DFT results

## Ba4Sn11IrO16 [P1]
DFT-r2SCAN results
volume per atom: 19.5 A^3/atom

## Pr₂MgIr₂ [Immm], neutral V_Pr defect, Pr-rich
DFT-r2SCAN results
ΔE_f: 3.08 eV